{"formula": "clean Mo(110) surface", "case": "inhibitor layer of pivalic acid (bound by tBuCOOH → C5H9O* + O* + ½ H2), 1.54 nm² slab cell, inhibitor loading 0.7 molecules/nm²", "xc": "r2SCAN+rVV10", "remark": "the first product reacted further", "van der Waals surface coverage": 0.25, "largest pinhole diameter [Å]": 8.7, "average adsorbate height above the surface (to the top atom of each molecule) [Å]": 4.8}